When substitutional Ca in carbon (Fd3̄m, cubic) (charge state q = 0) is calculated with r²SCAN (remark: rough, as its electronic state depends on the k-points), the nearest-neighbor Ca–C distance (2 C atoms) is 1.84 Å and the Ca–C distance (3rd to 4th nearest C atoms) is 2.06 Å.